First-principles data

gas-phase dissociative ionization e⁻ + RhCp(CO)(PH3) → RhCp(PH3)⁺ + CO + 2 e⁻ | r2SCAN-D4//ωB97X-D3(BJ) (remark: not checked against measurements) | 0 K thermochemical limit for the reaction: 8.83 eV
gas-phase dissociative electron attachment e⁻ + InMe(NMe2)2 → In(NMe2)2⁻ + CH3 | B2GP-PLYP-D3(BJ)//ωB97X-D3(BJ) (remark: not checked against measurements) | 0 K thermochemical limit for the reaction: 0.59 eV
the gas-phase dissociative electron attachment e⁻ + PMe2(NCO) → PMe2⁻ + NCO | PBE0-D3(BJ)//ωB97X-D3(BJ) (remark: not checked against measurements) | 0 K thermochemical limit for the reaction: 3.36 eV
gas-phase dissociative electron attachment e⁻ + Ta(NtBu)Br → TaBr⁻ + NtBu | PBE0-D3(BJ)//ωB97X-D3(BJ) (remark: not checked against measurements; a ground state's spin is unsure) | 0 K thermochemical limit for the reaction: 4.67 eV
gas-phase ion-pair formation e⁻ + GaMe(OMe) → Ga(OMe)⁺ + CH3⁻ + e⁻ | CCSD(T)//ωB97X-D3(BJ) (remark: not checked against measurements) | 0 K thermochemical limit for the reaction: 9.94 eV
gas-phase dissociative electron attachment e⁻ + SiMe3Br → SiMe3⁻ + Br | ωB97M-V//ωB97X-D3(BJ) (remark: not checked against measurements) | 0 K thermochemical limit for the reaction: 3.43 eV
CClI⁻ formation by electron attachment to gas-phase CFClI with loss of a neutral fluorine atom | CCSD(T)//ωB97X-D3(BJ) (remark: not checked against measurements) | 0 K thermochemical limit for the reaction: 2.23 eV
dissociation of an isolated SiHClI2 molecule into SiHI2 and Cl⁻ upon capture of a free electron | ωB97M-V//ωB97X-D3(BJ) (remark: not checked against measurements) | 0 K thermochemical limit for the reaction: 0.94 eV